DFT results

Compound; Symmetry; System; Method; Result
CrN (chromium nitride); I4/mmm; neutral N-site vacancy, in the chromium-rich limit, using a cell of 32 atoms; GGA-PBEsol; formation energy 0.11 eV
LiAg3; I4/mmm; (100) surface, 5.9 Å film; LDA; surface energy 1.15 J/m2